Measurements on MoC (Fm-3m) find a density of 9.15 g/cm³ (fcc) and a = 4.28 Å (face-centred cubic, quenched from Mo-C melt, alongside Mo2C). With DFT-PBE, we obtain for cubic molybdenum monocarbide a density of 8.597 g/cm³, a mean distance to the nearest neighbour of 2.185 Å, a lattice constant a of 4.369 Å and a mean distance from the Mo site to its 6 nearest neighbours of 2.185 Å.

Calculations on trigonal ZrSi$_7$C$_4$Ge$_4$ [P3m1, no. 156] with DFT-PBEsol yield a density of 4.393 g/cm³, a mean distance to the nearest neighbour of 2.077 Å, a lattice constant a of 3.231 Å, a lattice constant c of 26.19 Å and a mean distance from the Zr site to its 10 nearest neighbours of 3.055 Å.

With DFT-PBEsol, we obtain for hexagonal Au$_2$Ag [P6$_3$/mmc, no. 194] a density of 16.22 g/cm³, a mean distance to the nearest neighbour of 2.704 Å, a lattice constant a of 4.646 Å, a lattice constant c of 5.496 Å and a mean distance from the Ag site to its 11 nearest neighbours of 2.875 Å.

Calculations on orthorhombic NbMo$_2$ [Fmmm, no. 69] with DFT-PBE yield a density of 9.556 g/cm³, a mean distance to the nearest neighbour of 2.730 Å, a lattice constant a of 3.206 Å, a lattice constant b of 4.567 Å, a lattice constant c of 13.52 Å and a mean distance from the Nb site to its 8 nearest neighbours of 2.794 Å.

When LiNbO3 (R3c) at ambient pressure is measured, the density is 4.64 g/cm³ (298 K). With DFT-PBEsol, we obtain for monoclinic lithium niobate [C2/m, no. 12] (at a pressure of 12 GPa) a density of 4.771 g/cm³, a mean distance to the nearest neighbour of 1.953 Å and a shortest distance from Nb to another atom of 1.936 Å.

Calculations on tetragonal ordered Hf$_{0.5}$Zr$_{0.5}$Sn$_{0.5}$Ge$_{0.5}$O$_4$ [I-4, no. 82] with DFT-PBEsol yield a density of 7.534 g/cm³, a mean distance to the nearest neighbour of 1.928 Å, a lattice constant a of 4.973 Å, a lattice constant c of 10.50 Å and a mean distance from the Sn site to its 4 nearest neighbours of 1.988 Å.

Calculations on MoSnTe4 [P3m1] with rev-vdW-DF2 yield a density of 7.068 g/cm³, a mean distance to the nearest neighbour of 2.868 Å, a lattice constant a of 3.804 Å, a lattice constant c of 13.60 Å and a mean distance from the Mo site to its 6 nearest neighbours of 2.785 Å.

With DFT-PBEsol, we obtain for monoclinic SnWO$_5$ [Pm, no. 6] a density of 6.652 g/cm³, a mean distance to the nearest neighbour of 1.898 Å, a lattice constant a of 3.792 Å, a lattice constant b of 3.779 Å, a lattice constant c of 6.729 Å and a β of the conventional cell of 97.95 °.